DFT results

Within ωB97X-D3(BJ), gaseous TiCl4(AsH3)⁻ (doublet, in loosely held pieces, anion of: (arsine)tetrachlorotitanium) is found to have a shortest Ti-Cl distance of 2.283 Å and a Ti-As distance of 4.248 Å.